Computed values

- Ga2AlP3 (space group Cc): r2SCAN+rVV10 calculated band gap 1.85 eV
- Co₄SiGe₃ (space group R3): TPSS (remark: doubtful: it includes the strain energy of another functional's geometry) energy of formation -0.35 eV per atom
- Pb6C5Ge (space group P31m): r²SCAN density 9.292 g/cm³, mean distance to the nearest neighbour 2.335 Å, lattice constant a 6.693 Å, lattice constant c 6.338 Å, mean distance from the Pb site to its first shell of neighbours 2.324 Å
- diindium pentatelluride (space group I4/m): RPBE calculated band gap 1.17 eV